Calculations on decomposition of adsorbed CH3C(C)C(C)CH to adsorbed CH3CC and adsorbed CHCC on the Ru(10-11) surface with rev-vdW-DF2 yield a C–C separation in the transition state of the bond undergoing scission of 2.00 angstrom, a magnitude of the TS imaginary frequency with the slab atoms held fixed of 512 cm^-1, a net adsorbate charge at the transition state from Bader analysis of -1.41 e and an E_ZPE(TS) − E_ZPE(IS) of -0.07 eV.
With r²SCAN + T-matrix, we obtain for iron replacing indium in zinc-blende indium phosphide [F-43m] (charge state -1, 4 unpaired electrons) (remark: not checked against measurements; the defect's scattering is probably a little low; a weak resonance can come from the cell's size; leaves out scattering by the defect's spin or reorientation) a resonance frequency for phonon scattering of 2.9 THz.
With CCSD(T)//ωB97X-D3(BJ), we obtain for the gas-phase ion-pair formation e⁻ + CH2=CF → CF⁺ + CH2⁻ + e⁻ (parent molecule: 1-fluorovinyl radical) (remark: not checked against measurements) a reaction threshold energy from thermochemistry at 0 K of 13.72 eV.
Calculations on a substitutional nitrogen impurity (N_O) in amorphous In-Ga-Zn-O of composition In:Ga:Zn = 1:4:1 (original site bonds O–Ga 1.82 Å, O–Zn 1.96 Å, O–In 2.08 Å, EF = E_CBM, chemical potentials from ½N2 and ½O2) with HISS (remark: a learned potential made the glass; not checked against measurements, and a related check on crystals missed; one site in one model) yield a formation energy in charge state +1 of 6.35 eV and a formation energy in charge state -1 of 3.82 eV.
With r²SCAN+rVV10, we obtain for tetragonal (P42/nmc) ZrO2 with Si on 6.25% of the cation sites and Sn on 6.25% of the cation sites (stress-free, one quasi-random Zr28Si2Sn2O64 cell) (remark: this method missed its lab check; the tetragonal cell is distorted, and is tetragonal only on average; the cell is held, and may deform if free) a direction-averaged clamped-strain static permittivity of 40.5, a minimum principal static dielectric constant (clamped, constant strain) of 18.1, a second-largest principal static permittivity at constant strain of 50.3 and a largest eigenvalue of the static dielectric tensor at fixed strain of 53.1.
With r²SCAN, we obtain for H interstitial in amorphous In-Ga-Zn-O (In:Ga:Zn = 1:2:1) (structure 7, 171 atoms per cell) (remark: a learned potential made the glass; not checked against measurements) an average site energy over all O sites, referenced to the lowest-energy configuration found, q = +1 of 0.71 eV and a standard deviation of the energy distribution over all O sites, +1 charge state of 0.34 eV.
With optB88-vdW//PBE0-D3(BJ), we obtain for the gas-phase reaction BH2F → BF + H2 (remark: not checked against measurements) a ΔH_298K of reaction of 207.0 kJ mol⁻¹.
With rev-vdW-DF2, we obtain for MoCl on N-precovered Mo(110) (7.1 N/nm²) (slab cell with a surface area of 1.12 nm²) a net Bader charge of the adsorbate of 0.76 e, a work function change upon adsorption, ΔΦ of -0.05 eV and a maximum harmonic vibrational wavenumber of the adsorbate of 416 cm^-1.
Calculations on an O atom (bonded to 3 Ga at 1.87 to 1.95 Å) in amorphous Ga2O3 (a-Ga2O3) (pristine, quenched model 4) with r²SCAN with semicore states (remark: such values missed their lab check; a learned potential made the glass) yield a ¹⁷O quadrupole coupling C_Q (eQV_zz/h) of 5.92 MHz.
With PBEsol on HSE06 geometries, we obtain for aluminum replacing hafnium in ferroelectric orthorhombic hafnia (charge 0, spin 1/2, about C1 symmetry, nucleus: O with 1 Al at 1.98 Å and 2 Hf at 2.04 to 2.15 Å, 2.45 Å from the atom with the most spin) (remark: a lower, rearranged state exists; the electron may be partly the host's own) an a_iso(¹⁷O) of -15.4 MHz, an axial component of the ¹⁷O hyperfine tensor, (A∥ − A_iso)/2 of -27.1 MHz, an eQV_zz/h at the ¹⁷O nucleus of -1.88 MHz and a site spin magnetisation (Voronoi-cell integration) of 0.173 electrons.
With LDA, we obtain for t-ZrO2:Ca (P42/nmc) with 3.12% Ca on the cation sublattice and 1.56% charge-compensating V_O on the O sublattice (lattice-matched to the polar phase's (111) plane under -3% biaxial strain, own minimum-energy orientation, cation disorder from a single Zr31CaO63 SQS) (remark: not checked against measurements; the tetragonal cell is distorted, and is tetragonal only on average) a smallest pseudocubic lattice constant of 5.025 angstrom, a pseudocubic lattice parameter bpc, with apc ≤ bpc ≤ cpc of 5.054 angstrom and a maximum pseudocubic lattice parameter of 5.093 angstrom.
With rev-vdW-DF2, we obtain for an ordered monolayer of the alcohol C4H10O (R-OH → RO* + ½ H2, R = butyl) on unmodified cobalt (0001) (grafting density 5.44 molecules/nm², 2 per simulation cell) (remark: not checked against measurements; uncertain by about 0.2 μB) a coating-induced spin moment change of the ferromagnetic slab of 0.1 μB per molecule.
Calculations on a free pair of neutral germanium and lanthanum atoms (lowest-energy state found, classical scattering from the repulsive branch, as a function of c.m. collision energy) with scalar-relativistic LDA (remark: not checked against measurements) yield a momentum transfer cross-section σmt at a collision energy of 100 eV of 4.97 Å², a momentum transfer cross-section σmt at a collision energy of 300 eV of 3.08 Å², a momentum transfer cross-section σmt at a collision energy of 1000 eV of 1.70 Å² and a momentum transfer cross-section σmt at a collision energy of 3000 eV of 0.898 Å².
Calculations on Heusler Pd2ZrAl [Fm-3m] with PBEsol (remark: not checked against measurements; the lattice has imaginary phonons at 295 K in one or more functionals) yield a Fermi surface area (both spin channels included) of 28.0 Å⁻², a Fermi velocity averaged over the Fermi surface of 4.62 ×10⁵ m/s and a density of states at the Fermi level of 0.672 states/(eV atom).
With r²SCAN molecular dynamics, we obtain for one impact of a neutral 6.8 eV Xe atom on bare (111) face of Pt (incident axis tilted 45° from the surface normal, two top-layer Pt atoms 0.97 and 1.34 Å off axis, slab T = 0 K, depth from the top host atom (+ below, − above)) (remark: one trajectory, not a mean) a projectile depth in the 129 fs snapshot of -1.80 angstrom, a projectile depth in the 135 fs snapshot of -1.80 angstrom, a projectile depth in the 193 fs snapshot of -2.42 angstrom, a projectile depth in the 246.9 fs snapshot of -3.24 angstrom, a projectile depth in the 273.8 fs snapshot of -3.65 angstrom and a projectile depth in the 327.9 fs snapshot of -4.46 angstrom.
With HSE06 on r²SCAN+rVV10 geometries, we obtain for a freestanding Hf0.5Zr0.5O2 membrane with (001) faces and 8 cation layers, derived from the polar oIII polymorph (Pca2_1) (polar axis: c, cation order: alternating Hf/Zr planes, H2O uptake per face: 2 per 26 Å² cell, face labels: by as-cut polarization) (remark: not checked against measurements; the film left that phase as it relaxed, and what it became depends on the search; sensitive to the arrangement of H; the k-mesh can miss a band edge) an ionization energy (IE) of the surface toward which the polarization points of 5.71 eV, an ionization energy of the negative polar surface of 5.71 eV, an electron affinity E_vac − EC on the side with positive bound polarization charge of 0.66 eV, an electron affinity of the negative polar surface of 0.66 eV and a calculated energy band gap (counting any surface states) of 5.05 eV.